Simulation summary

1. Mn5AuS8 (space group F-43m): DFT-r2SCAN reflectance dip wavelength 550 nm, R at the reflectance dip 30 %